Simulation summary

With binary-encounter-Bethe (BEB) theory on G0W0 levels//ωB97X-D3(BJ), we obtain for gaseous Mg(OH)(acac) (name: (acetylacetonato)(hydroxo)magnesium) (remark: not checked against measurements) an electron impact energy at maximum σ_ion of 80 eV.

With binary-encounter-Bethe (BEB) theory on G0W0 levels//ωB97X-D3(BJ), we obtain for gaseous AlMe(NMe2) (name: (dimethylamido)(methyl)aluminium) (remark: not checked against measurements) an electron impact energy at maximum σ_ion of 66 eV.

With binary-encounter-Bethe (BEB) theory on G0W0 levels//ωB97X-D3(BJ), we obtain for gaseous aniline (remark: not checked against measurements) an electron impact energy at maximum σ_ion of 72 eV.

Calculations on gaseous InH2Et (name: ethyldihydridoindium) with binary-encounter-Bethe (BEB) theory on G0W0 levels//ωB97X-D3(BJ) (remark: not checked against measurements) yield an electron impact energy at maximum σ_ion of 72 eV.

Calculations on gaseous ZnCl2(OMe2) (name: dichloro(dimethyl ether)zinc) with binary-encounter-Bethe (BEB) theory on G0W0 levels//ωB97X-D3(BJ) (remark: not checked against measurements) yield an electron impact energy at maximum σ_ion of 80 eV.

Calculations on gaseous Sb(NCO)3 (name: tris(isocyanato)antimony) with binary-encounter-Bethe (BEB) theory on G0W0 levels//ωB97X-D3(BJ) (remark: not checked against measurements) yield an electron impact energy at maximum σ_ion of 87 eV.

Calculations on gaseous GeF4 (name: germanium tetrafluoride) with binary-encounter-Bethe (BEB) theory on G0W0 levels//ωB97X-D3(BJ) (remark: not checked against measurements) yield an electron impact energy at maximum σ_ion of 116 eV.

Calculations on gaseous SeCl(NEtMe) (name: chloro(ethylmethylamido)selenium) with binary-encounter-Bethe (BEB) theory on G0W0 levels//ωB97X-D3(BJ) (remark: not checked against measurements) yield an electron impact energy at maximum σ_ion of 69 eV.

With binary-encounter-Bethe (BEB) theory on G0W0 levels//ωB97X-D3(BJ), we obtain for gaseous SiI (name: iodosilylidyne radical) (remark: not checked against measurements) an electron impact energy at maximum σ_ion of 49 eV.

Calculations on gaseous MgEt2 (name: diethylmagnesium) with binary-encounter-Bethe (BEB) theory on G0W0 levels//ωB97X-D3(BJ) (remark: not checked against measurements) yield an electron impact energy at maximum σ_ion of 64 eV.

Calculations on gaseous P(NCO)3 (name: tris(isocyanato)phosphine) with binary-encounter-Bethe (BEB) theory on G0W0 levels//ωB97X-D3(BJ) (remark: not checked against measurements) yield an electron impact energy at maximum σ_ion of 89 eV.

Calculations on gaseous Sb(CF3) (name: (trifluoromethyl)antimony) with binary-encounter-Bethe (BEB) theory on G0W0 levels//ωB97X-D3(BJ) (remark: not checked against measurements) yield an electron impact energy at maximum σ_ion of 85 eV.

With binary-encounter-Bethe (BEB) theory on G0W0 levels//ωB97X-D3(BJ), we obtain for gaseous AsH (name: arsenic monohydride) (remark: not checked against measurements) an electron impact energy at maximum σ_ion of 52 eV.

With binary-encounter-Bethe (BEB) theory on G0W0 levels//ωB97X-D3(BJ), we obtain for gaseous AsH2(vinyl) (name: vinylarsine) (remark: not checked against measurements) an electron impact energy at maximum σ_ion of 64 eV.

With binary-encounter-Bethe (BEB) theory on G0W0 levels//ωB97X-D3(BJ), we obtain for gaseous ZnMe2(py) (name: dimethyl(pyridine)zinc) (remark: not checked against measurements) an electron impact energy at maximum σ_ion of 79 eV.

With binary-encounter-Bethe (BEB) theory on G0W0 levels//ωB97X-D3(BJ), we obtain for gaseous Si(iPr)F2 (name: difluoro(isopropyl)silicon) (remark: not checked against measurements) an electron impact energy at maximum σ_ion of 83 eV.

Calculations on gaseous GeH(SiH3) (name: hydrido(silyl)germanium) with binary-encounter-Bethe (BEB) theory on G0W0 levels//ωB97X-D3(BJ) (remark: not checked against measurements) yield an electron impact energy at maximum σ_ion of 52 eV.

Calculations on gaseous SiH2(tBu) (name: (tert-butyl)dihydridosilicon) with binary-encounter-Bethe (BEB) theory on G0W0 levels//ωB97X-D3(BJ) (remark: not checked against measurements) yield an electron impact energy at maximum σ_ion of 68 eV.

With binary-encounter-Bethe (BEB) theory on G0W0 levels//ωB97X-D3(BJ), we obtain for gaseous GeCl2(NCMe) (name: (acetonitrile)dichlorogermanium) (remark: not checked against measurements) an electron impact energy at maximum σ_ion of 66 eV.

Calculations on gaseous Ga(OEt) (name: ethoxogallium) with binary-encounter-Bethe (BEB) theory on G0W0 levels//ωB97X-D3(BJ) (remark: not checked against measurements) yield an electron impact energy at maximum σ_ion of 78 eV.

Calculations on gaseous SeCl(NHtBu) (name: (tert-butylamido)chloroselenium) with binary-encounter-Bethe (BEB) theory on G0W0 levels//ωB97X-D3(BJ) (remark: not checked against measurements) yield an electron impact energy at maximum σ_ion of 70 eV.

With binary-encounter-Bethe (BEB) theory on G0W0 levels//ωB97X-D3(BJ), we obtain for gaseous SiH(CF3) (name: hydrido(trifluoromethyl)silicon) (remark: not checked against measurements) an electron impact energy at maximum σ_ion of 92 eV.

Calculations on gaseous SO2Cl (name: chlorodioxosulfur) with binary-encounter-Bethe (BEB) theory on G0W0 levels//ωB97X-D3(BJ) (remark: not checked against measurements) yield an electron impact energy at maximum σ_ion of 86 eV.

With binary-encounter-Bethe (BEB) theory on G0W0 levels//ωB97X-D3(BJ), we obtain for gaseous Si(vinyl)F (name: fluoro(vinyl)silicon) (remark: not checked against measurements) an electron impact energy at maximum σ_ion of 74 eV.

With binary-encounter-Bethe (BEB) theory on G0W0 levels//ωB97X-D3(BJ), we obtain for gaseous Ga(SH) (name: (sulfanyl)gallium) (remark: not checked against measurements) an electron impact energy at maximum σ_ion of 60 eV.

Calculations on gaseous BMe2(NiPr2) (name: (diisopropylamino)dimethylborane) with binary-encounter-Bethe (BEB) theory on Hartree-Fock orbitals with an ωB97M-V threshold (remark: not checked against measurements) yield an electron impact energy at maximum σ_ion of 76 eV.

Calculations on gaseous MgCp(tBu) (name: (tert-butyl)(cyclopentadienyl)magnesium) with binary-encounter-Bethe (BEB) theory on Hartree-Fock orbitals with an ωB97M-V threshold (remark: not checked against measurements) yield an electron impact energy at maximum σ_ion of 70 eV.

With binary-encounter-Bethe (BEB) theory on G0W0 levels//ωB97X-D3(BJ), we obtain for gaseous AlH3(C2H4) (name: (ethylene)trihydridoaluminium) (remark: not checked against measurements) an electron impact energy at maximum σ_ion of 63 eV.

With binary-encounter-Bethe (BEB) theory on G0W0 levels//ωB97X-D3(BJ), we obtain for gaseous InMe(nPr) (name: methyl(propyl)indium) (remark: not checked against measurements) an electron impact energy at maximum σ_ion of 70 eV.

Calculations on gaseous Se(OMe)2 (name: dimethoxoselenium) with binary-encounter-Bethe (BEB) theory on G0W0 levels//ωB97X-D3(BJ) (remark: not checked against measurements) yield an electron impact energy at maximum σ_ion of 76 eV.

Calculations on gaseous GeEtCl2 (name: dichloro(ethyl)germanium) with binary-encounter-Bethe (BEB) theory on G0W0 levels//ωB97X-D3(BJ) (remark: not checked against measurements) yield an electron impact energy at maximum σ_ion of 67 eV.

With binary-encounter-Bethe (BEB) theory on G0W0 levels//ωB97X-D3(BJ), we obtain for gaseous CF3OO (name: trifluoromethylperoxyl radical) (remark: not checked against measurements) an electron impact energy at maximum σ_ion of 117 eV.